tetragonal Fe14MnCo (I4/mmm) by DFT-PBEsol → net magnetization 2.10 μB/atom
tetragonal Ti2TaNbCo12 (P4/mmm), +1.6% uniaxial strain along [100] by SevenNet-0 (machine-learned potential) → strain energy 0.825 meV/atom, longitudinal stress in uniaxial tension (+) or compression (−) 1.427 GPa
Sr2BiTaO6 (Amm2) by DFT-r2SCAN → volume per atom 23.2 Å³ per atom
monoclinic Ag5S2Cl (C2/m) by DFT-r2SCAN → hole eff. mass (directional harmonic avg.) 0.858 m_0